With optB88-vdW, we obtain for C12H12S4 (P21/c) (at 8 GPa) a calculated E_gap of 0.8 eV.
With MS0, we obtain for ReNiSn (P-43m, #215) (P = 10 GPa) a calculated E_gap of 0.0 eV.
Calculations on Ba3ZrTi2O9 (Amm2, #38) with evGW0@r2SCAN yield a calculated E_gap of 3.8 eV.
With HSEsol, we obtain for La2BiTe (Cmme, #67) a calculated E_gap of 0.0 eV.
Calculations on BiVF6 (R-3, #148) (using the BiCrF6 cell parameters) with r2SCAN (remark: doubtful: it relaxed to a cell whose proportions differ from the given one's by over 8%) yield a calculated E_gap of 1.0 eV.
With HSE12s, we obtain for tin monotelluride (SnTe) (P63/mmc, #194) a calculated E_gap of 0.0 eV. Measurements on SnTe (phase not stated) find a band gap of 0.3 eV (8e+20 carriers per cm³, 4.2 K, p-type, tunnelling).
Calculations on SiH3F2NOS (P-1, #2) (P = 0.5 GPa) with r2SCAN+rVV10+SOC yield a calculated E_gap of 6.0 eV.
Calculations on Na3BrI2 (Imm2, #44) with HSE06 yield a calculated E_gap of 4.7 eV.